Computed values

According to r²SCAN, zinc- and hafnium-codoped wurtzite AlN, with 16.7% and 16.7% of cation sites occupied, respectively (cell and ions relaxed to zero stress, single Al32Zn8Hf8N48 SQS cell) (remark: the same calculation in r2SCAN+rVV10 missed its lab check) has an ε∞,⊥ of 5.03 and an ε∞ (E ∥ c) of 5.26.